Calculated properties

Within r2SCAN+rVV10 + transition-state theory with a kT/h prefactor, a Si_3≡Si• centre near the interface of SiO2 on Si0.75Ge0.25(001) strained to Si (0.8 Å into the Si0.75Ge0.25 from interface 2, total charge 0, reaction: Si-H + H2O → Si-OH + H2) (remark: one path at one site in one model; not checked against measurements) is found to have a log10 kf (kf in s⁻¹, ZPE-corrected) at 125 °C of -0.6, a log10 kf (kf in s⁻¹, ZPE-corrected) at 400 °C of 5.2, a base-10 logarithm of the reverse rate constant (s⁻¹) including zero-point energy at 125 °C of -4.5 and a base-10 logarithm of the reverse rate constant (s⁻¹) including zero-point energy at 400 °C of 2.8.